Simulation summary

Ta$_3$Nb$_4$Ru$_6$ (space group R-3m) by DFT-r2SCAN => heat of formation -0.25 eV atom⁻¹